Simulation summary

At the DFT (PBEsol) level, tetragonal KLaO₆Ti₂ (P4/mmm) shows an energy relative to the Amm2 order of 20.00 meV/atom.
At the rigid-ion Morse (force field) level, tetragonal ordered Sr₀.₅Ba₀.₅ZrO₃ (P4/mmm) (remark: doubtful) shows an energy relative to the Amm2 order of 0.308 meV/atom.